Computed values

Gd₂CO in R-3m, #166 | r2SCAN | maximum local magnetic moment: 6.93 μ_B | magnetization: 2.55 T | absolute DOS spin polarization at E_F: 100 % | FM stabilisation energy against the most favourable competing order: 4 meV per magnetic atom
EuRhIn in Pnma, #62 | r2SCAN | enthalpy of formation: -0.65 eV per atom
NbVOF₅ in P1, #1 | r2SCAN+U | cell volume per atom: 13.2 Å3/atom
BaAlSi in P-6m2, #187 | linear response in PBEsol | electron-phonon coupling parameter λ_el-ph: 0.70
KLi₂AuO₂ in Pnnm, #58 | r2SCAN | net spin moment: 0.00 μB per atom
Cs₂Ra₂V₃F₁₂ in R-3, #148 | r2SCAN+U | mass density: 5.49 g/cc | ΔE vs. competing phases: 56 meV per atom
GdInF₆ in P2₁/m, #11 | r2SCAN | bulk modulus B_0: 84 GPa
Na₂CdO₂ in C2/c, #15 | r2SCAN | mass density: 4.23 g/cc | ΔE vs. competing phases: -2 meV per atom | cohesive energy: 3.13 eV per atom
manganese germanium phosphide chalcopyrite | HSE06 | maximum local magnetic moment: 4.20 μ_B | magnetization: 0.00 T | FM stabilisation energy against the most favourable competing order: -115 meV per magnetic atom
CuPtF₆ in P-1, #2 | PBE | mass density: 5.86 g/cc | ΔE vs. competing phases: -56 meV per atom | cohesive energy: 3.41 eV per atom | total DOS at the Fermi energy: 0.55 per eV per atom
stibivanite (VSb2O5) in C2/c | PBEsol | largest transfer integral within the frontier d-band manifold: 0.154 eV | energy spread of the frontier d-orbital levels: 0.00 eV | frontier d-band width: 0.74 eV | electronic dimensionality from the connectivity of the dominant hopping integrals: 1
CsPbBiBr₆ in P2₁, #4 | r2SCAN+rVV10 | mass density: 5.35 g/cc | ΔE vs. competing phases: 17 meV per atom | cohesive energy: 2.90 eV per atom
Ce2Ir5B2 in R-3m | r2SCAN | mass density: 15.32 g/cc | ΔE vs. competing phases: -22 meV per atom | cohesive energy: 7.03 eV per atom | total DOS at the Fermi energy: 0.57 per eV per atom
Cs₂AgAuO₂ in Imm2, #44 | r2SCAN | ΔE vs. competing phases: -5 meV per atom
Rb2AgIrBr6 in I4/m | HSEsol | enthalpy of formation: -1.03 eV per atom
LiNiF3 in R-3 | r2SCAN+U | mass density: 4.00 g/cc | ΔE vs. competing phases: 20 meV per atom
Li₄GeO₄ (lithium orthogermanate) in Cmcm, #63 | HSE06 | computed band-gap energy: 6.21 eV
Ca₃Hg in Pnma, #62 | PBE | mass density: 3.75 g/cc | ΔE vs. competing phases: -1 meV per atom | cohesive energy: 1.79 eV per atom | total DOS at the Fermi energy: 1.01 per eV per atom
Sc₅SnS₄ in R-3m, #166 | PBE | computed band-gap energy: 0.00 eV
AcOI (actinium oxide iodide) in P4/nmm, #129 | r2SCAN+rVV10 | mass density: 7.36 g/cc | ΔE vs. competing phases: -191 meV per atom | cohesive energy: 5.82 eV per atom
ZnZrF₆ (zinc fluorozirconate) in Fm-3m, #225 | r2SCAN | mass density: 3.44 g/cc | cohesive energy: 5.04 eV per atom
NaCN (sodium cyanide) in P6₃mc, #186 | PBE | net spin moment: 0.00 μB per atom
Mg₃NiO₄ in Pm-3m, #221 | r2SCAN+U+rVV10 | maximum local magnetic moment: 1.64 μ_B | magnetization: 0.00 T | FM stabilisation energy against the most favourable competing order: -141 meV per magnetic atom
Fe₃NiAs₄ in Pmc2₁, #26 | r2SCAN | enthalpy of formation: -0.12 eV per atom
Li₂Co₃VO₈ in R-3m, #166 | r2SCAN+U | enthalpy of formation: -1.74 eV per atom
PtCuBe₂ in Fm-3m, #225 | LDA | enthalpy of formation: -0.48 eV per atom
Y₂CoGe₄ in Amm2, #38 | r2SCAN | cell volume per atom: 19.2 Å3/atom
TlFe₂S₂ in I4/mmm, #139 | r2SCAN | enthalpy of formation: -0.43 eV per atom
half-Heusler lithium zinc phosphide | HSE06 | computed smallest direct band-gap energy E_g,dir: 2.58 eV
Bi₂O₃ (bismuth sesquioxide) in P31c, #159 | HSE06+D3 | computed band-gap energy: 2.64 eV [lab value: Bi2O3 (phase not stated): band gap 2.8 eV (300 K, direct)]
CrCl₂ (chromium dichloride) in P2₁/c, #14 | r2SCAN+U | enthalpy of formation: -1.33 eV per atom [lab value: CrCl2 (orthorhombic, Pnnm): formation enthalpy -1.36 eV/atom]
FeTi₂O₄ in C2/c, #15 | r2SCAN+U | mass density: 4.50 g/cc | ΔE vs. competing phases: 150 meV per atom